| crystal | space group | theory | remark | formation energy [eV per atom] | experimental value |
|---|---|---|---|---|---|
| Sc4Ru8Ga2AlIn | I4/mmm | PBEsol | - | -0.41 | - |
| dialuminum tritelluride (Al2Te3) | I4_1md | OFR2 | doubtful: it includes the strain energy of another functional's geometry | -0.46 | Al2Te3 (phase not stated): formation enthalpy -318.8 kJ/mol, or -0.6608 eV/atom (298 K) |
| ordered MgS0.8Se0.2 | I4/mmm | r2SCAN | - | -1.64 | - |
| NbP4 | C2/c | r2SCAN | - | -0.42 | - |
| In5P2Sb3 | Immm | HSE06 | doubtful: it includes the strain energy of another functional's geometry | 0.02 | - |
| AuZn5 | P-62m | rMS-RPBEl | doubtful: it includes the strain energy of another functional's geometry | -0.13 | - |
| Hf5BN4 | I4/m | r2SCAN | - | -1.80 | - |
| MgZn2WN4 | I-42m | HSE06 | - | -0.48 | - |